Formula & System & Functional & Remark & Harmonic wavenumber [cm-1] \\
\hline
amorphous SiO2 with 4.1 OH/nm² & band of the C-C stretch of CH3 bonded to C (mixed with the N-C stretch of CH2 bonded to C and N; the lower in wavenumber of 2 such; one mode per cell) at the reacting site before the step (O)2Hf(NEtMe)2* + H2O → (O)2Hf(NEtMe)(OH)* + HNEtMe (earlier: Hf(NEtMe)4 binds at O-H and loses NEtMe as HNEtMe, then the grafted group loses NEtMe as HNEtMe to another O-H), 1.5 nm² cell & GGA-PBEsol & such values missed their lab check in r2SCAN+rVV10; one small patch, and a learned potential made the glass & 877 \\